Computed values

We ran r2SCAN on SrPbBaBN₃ in #139 (remark: doubtful: the cell and its end members may not have kept one structure) and found that its energy of mixing from Sr2BaBN3 and Pb2BaBN3 in the P4/mmm structure is -32.31 meV/atom.